Simulation summary

When the band of the scissor of SiH2 bonded to Cl and Ge (one mode per cell) at the reacting site after the step SiH2Cl2(g) → SiH2Cl* + Cl* (at neighbouring atoms of two dimers in one row (bare Ge and bare Ge)) on otherwise H-covered Si(001)-2×1 (2.4 nm² cell) is calculated with rev-vdW-DF2 (remark: the product may have lower forms), the harmonic wavenumber is 888 cm^-1.